compound, space group, system, theory, remark, result
Ca2Zn3O5, Immm, -, DFT (PBE), -, theoretical density 4.782 g cm⁻³; mean distance to the closest neighbouring atom 2.092 Å; cell parameter a 3.206 Å; length of lattice vector b 4.243 Å; lattice parameter c 18.19 Å; mean first-shell distance ⟨R⟩ for the Zn site 2.059 Å
MgSiNSb, P3m1, -, revPBE, doubtful: the gap is so narrow that the bands may be inverted, conduction-band effective mass 0.28 mₑ
CuAu-I-type GaAs0.5Sb0.5, -, "+2.4% biaxial strain in the (001) plane, other dimensions held", DFT (r2SCAN), -, mean distance to the closest neighbouring atom 2.571 Å; d_min(Ga–first shell) 2.543 Å; longest Ga–X distance (X = first-shell neighbor) 2.655 Å
V4MoCAs4, P3m1, -, PET-OMat-S (machine-learned potential), -, cell volume per atom 14.1 Å³ per atom